Simulation summary

Q: What does PBEsol give for tetragonal hafnium nickel silicide HfNi₂Si₂ in I4/mmm (under uniaxial strain of -1% in the [001] direction)?
A: The density of states within about 0.2 eV of the Fermi level is 0.498 states/eV per atom, the energy relative to the unstrained cell is 0.626 meV/atom and the uniaxial stress, positive in tension is -1.634 GPa.

Q: What does rSCAN give for trigonal titanium niobium nitride Ti₂NbN₃ in P3̄m1 (biaxially strained by +2.4% in the (0001) plane)?
A: The density of states within about 0.2 eV of the Fermi level is 0.477 states/eV per atom.

Task: estimate the revTPSS result for TiTaCu6 in Pmm2.
Answer: density of states within about 0.2 eV of the Fermi level 0.476 states/eV per atom

Q: What does PBEsol give for ScSb2S4I in P4/mmm?
A: The density of states within about 0.2 eV of the Fermi level is 0.216 states/eV per atom.

Q: What does PBEsol give for LaNi2Ge2 in I4/mmm?
A: The density of states within about 0.2 eV of the Fermi level is 0.783 states/eV per atom.

Q: What does GFN1-xTB (tight binding) give for rhombohedral SnCSi₆ in R3m (biaxially strained by +1% in the (0001) plane)?
A: The density of states within about 0.2 eV of the Fermi level is 0.249 states/eV per atom, the energy relative to the unstrained cell is 1.798 meV/atom and the mean in-plane stress, positive in tension is 1.520 GPa.

Q: What does PBEsol give for an isolated sheet of ordered TiS₁.₅Se₀.₅?
A: The density of states within about 0.2 eV of the Fermi level is 0.239 states/eV per atom.

Q: What does optB88-vdW give for hexagonal iridium lead germanide Ir₆PbGe in P6̄m2 (remark: doubtful)?
A: The density of states within about 0.2 eV of the Fermi level is 0.631 states/eV per atom.

Task: estimate the LDA result for orthorhombic Ag₂CuSn intermetallic in Pmm2 (under uniaxial strain of +1% in the [001] direction).
Answer: density of states within about 0.2 eV of the Fermi level 0.264 states/eV per atom

Q: What does PBE give for C15 NbCo₂ in Fd3̄m (biaxially strained by -2% in the (001) plane)?
A: The density of states within about 0.2 eV of the Fermi level is 1.601 states/eV per atom, the energy relative to the unstrained cell is 12.59 meV/atom and the mean in-plane stress, positive in tension is -7.935 GPa.

Task: estimate the PBE result for NbWTe4 in P-6m2 (-1% uniaxial strain along [1-100]).
Answer: density of states within about 0.2 eV of the Fermi level 0.554 states/eV per atom

Q: What does PBE give for tetragonal vanadium oxide VO₂ in P4₂/mnm (with the lattice vectors of NbO₂)?
A: The density of states within about 0.2 eV of the Fermi level is 0.639 states/eV per atom, the spin polarisation near the Fermi level is 99.71 % and the largest spin moment on one atom is 1.119 μB.